[PBEsol] monoclinic PtPdNi2Ge4 (Pm): formation energy from the elements = -0.42 eV per atom